When ZnAl2Se3S [Cm] is calculated with HSE06 (remark: doubtful: it includes the strain energy of another functional's geometry), the mixing energy relative to ZnAl2Se4 and ZnAl2S4 in the P-42m structure is 4.695 meV per atom.
We ran rVV10 on trigonal Sn3TiS7Te [P3m1] and found that its lowest zone-center optical phonon frequency (negative if imaginary) is 18.26 cm^-1.
When Ba2InAlO5 [Imma] is calculated with PBEsol, the Debye temperature from elastic constants is 411.4 K.
We ran HSEsol on tetragonal Y-Hf-Ru compound YHfRu2 [P4/mmm] and found that its computed bandgap is 0.0 eV.
We ran PET-OMAD-S (machine-learned potential) on SiSnO4 [P21/c] and found that its G_H is 129.3 GPa, its isotropic Young's modulus in the Voigt–Reuss–Hill (VRH) scheme is 324.9 GPa, its Poisson's ratio (Voigt–Reuss–Hill average) is 0.256, its polycrystalline longitudinal sound velocity is 8.151 km s⁻¹, its v_t (polycrystal) is 4.666 km s⁻¹ and its Debye temperature from elastic constants is 720.7 K.
When trigonal CsTiO6Cl [P312] (+2.4% biaxial strain in the (0001) plane) is calculated with HSE06, the computed minimum direct band gap is 2.770 eV.
We ran PBEsol on rhombohedral Co-Pt-Al compound CoPt3Al4 [R3] (at 4.5 GPa) and found that its lowest zone-center optical phonon frequency (negative if imaginary) is 102.8 cm^-1.
When monoclinic magnesium niobium oxide (Mg3Nb2O8) [C2/m] is calculated with HSE06+BSE, the lowest direct exciton binding energy is 1.695 eV, the energy of the lowest optically active exciton is 4.707 eV and the index of refraction n at a wavelength of 589 nm accounting for electron-hole attraction is 1.970.
We ran CHGNet 0.3.0 (machine-learned potential) on CrB-type ScSi and found that its V/N is 18 Å³ per atom.
When trigonal SrBiAsO6 [P312] (+2.4% biaxial strain in the (0001) plane) is calculated with r2SCAN, the computed minimum direct band gap is 1.916 eV.
We ran TPSS on trigonal Hf2GeN4 [P-3m1] and found that its V/N is 14 Å³ per atom.
We ran DD-RSH-CAM on Cd2MgHg2ZnS6 [Cm] (-3% biaxial strain in the (001) plane) and found that its computed minimum direct band gap is 2.271 eV.
When tetragonal Ti-Ni-Al compound Ti2NiAl8 [P4/mmm] (on the lattice of Zr2NiAl8) is calculated with r2SCAN, the e-ph resistivity at 300 K (I ∥ ab) is 30.96 μΩ cm, the phonon contribution to the c-axis resistivity at 300 K is 61.52 μΩ cm, the electron-phonon coupling constant λ is 0.477 and the mean free path of electrons at 300 K is 4.848 nm.
We ran LDA on monoclinic cesium bromide (CsBr2) [C2/m] and found that its V/N is 40 Å³ per atom.
We ran MACE-MPA-0 (machine-learned potential) on tetragonal Zr-Ni-Ru compound Zr4NiRu [I422] and found that its formation energy from the elements is -0.4 eV/atom.
We ran r2SCAN on monoclinic Nb3RuCN3 [Pm] and found that its computed bandgap is 0.0 eV.